Simulation summary

[r2SCAN meta-GGA] VRh2Pt in #123: formation energy = -0.5 eV/atom